Calculated properties

Crystal; Space group; System; Method; Cell volume per atom [Å^3/atom]
Mg₄PdZn intermetallic; C2/m; +1% uniaxial strain along [010]; DFT (PBE); 18.7